Computed values

r2SCAN+rVV10 gives tetragonal Ag1 Ga1 S4 Sn1 (No. 82) a Ga–S nearest-neighbor distance of 2.28 Å, a Sn–S nearest-neighbor distance of 2.41 Å and an Ag–S nearest-neighbor distance of 2.53 Å.
hybrid DFT (HSE06) gives orthorhombic Er1 Mn2 O5 (No. 55) (remark: 4f levels left out) a calculated minimum direct energy gap of 3.10 eV.
DFT (r2SCAN) gives NpRh3Zn2 (P-3m1) an E_form of -0.58 eV per atom.
r2SCAN+rVV10 gives triclinic C₈H₈Cl₂CuNO₂ (No. 2) a calculated E_gap of 1.58 eV.